| Formula | Theory | Remark | Result |
|---|---|---|---|
| Si (001)–Cr$_3$Si interface, with Ge segregation | DFT-r2SCAN | - | interface energy E$_{int}$ 1.81 J/m2 |
| TiO$_2$ (100) [P4$_2$/mnm]/CuRhO$_2$ (01$\bar{1}$2) | r2SCAN+rVV10 | - | work of separation 1.16 J/m2; shortest interfacial contact distance 1.96 Å; dipole-induced potential shift at the interface 0.96 eV |
| Hf$_3$Ge (100)/La$_4$Ti$_3$O$_{12}$ (10$\bar{1}$4) | r2SCAN+rVV10 | - | shortest interfacial contact distance 1.97 Å; dipole-induced potential shift at the interface 0.82 eV |
| a-Ca$_{0.6}$Al$_{0.4}$O$_{1.2}$/GaN | r2SCAN with hybrid band edges | a learned potential made the glass | ΔE$_v$ (barrier for holes from GaN into Ca$_{0.6}$Al$_{0.4}$O$_{1.2}$) 1.256 eV |
| orthorhombic SrZrO$_3$ (010)/Au (100) | r2SCAN+rVV10 | an idealized interface; this method failed its lab check | frozen-ion A/C of the interface -0.5 m²/F; additional equivalent oxide thickness (EOT) with clamped ions -0.2 Å |
| crystalline IrRu on an a-ZrO$_2$ substrate, with 4.5 O/nm² at the interface | DFT-r2SCAN | a learned potential made the glass | work function Φ of the detached electrode 5.985 eV; ideal work of separation with unrelaxed surfaces 1.675 J/m2 |
| largely disordered LaPt on amorphous HfO2 with 7 O/nm² between them | r2SCAN with HSE06 band edges | a learned potential made the glass; doubtful | p-type SBH 4.232 eV |
| Cd$_x$Mg$_{1-x}$Te (x = 0.5625)/InSb, (110) orientation, at the in-plane lattice constant of InSb | HSE06 with spin–orbit coupling | - | hole barrier from Cd$_{0.5625}$Mg$_{0.4375}$Te into InSb -1.049 eV; calculated band gap of Cd$_{0.5625}$Mg$_{0.4375}$Te 1.929 eV; calculated band gap of InSb 0.077 eV |
| 4H-SiC (000$\bar{1}$)–ZrVSi interface | r2SCAN with HSE06 band edges | this method failed its lab check | n-type SBH 2.04 eV; p-type SBH 1.10 eV |
| Si (001)–Mo$_2$C interface | DFT-r2SCAN | - | interface energy E$_{int}$ 1.06 J/m2 |
| ZrSiSe (001)/Si$_2$CN$_4$ (100) Schottky contact | r2SCAN+rVV10 with HSE06 band edges | this method failed a lab check: a barrier's change between two metals on one substrate | n-type SBH 2.98 eV; p-type SBH 2.79 eV |
| GaAs$_{1-x}$P$_x$ (x = 0.0625)/Ge, (110) orientation, at the in-plane lattice constant of GaAs | HSE06 with spin–orbit coupling | this method failed a lab check: barrier for electrons | electron barrier from GaAs$_{0.9375}$P$_{0.0625}$ into Ge -0.034 eV |
| GaN (0001)–Ru interface | DFT-r2SCAN | - | interface energy E$_{int}$ 2.33 J/m2 |
| CaCO$_3$ (10$\bar{1}$4)/GaPO$_4$ (0001) | r2SCAN+rVV10 with HSE06 band edges | - | hole barrier from CaCO$_3$ into GaPO$_4$ 2.01 eV; electron barrier from GaPO$_4$ into CaCO$_3$ 2.43 eV |
| LuNiSb (100)/GdInO$_3$ (10$\bar{1}$0) | r2SCAN+rVV10 | - | work of separation 2.14 J/m2; shortest interfacial contact distance 1.95 Å; dipole-induced potential shift at the interface 0.81 eV |
| β-Ga2O3/β-Al1.5In0.5O3 on β-Al0.5In0.25Ga1.25O3(010) | a dielectric-dependent hybrid with spin–orbit coupling | this method failed a lab check: barrier for holes | hole barrier from β-Ga$_2$O$_3$ into β-Al$_{1.5}$In$_{0.5}$O$_3$ 0.233 eV |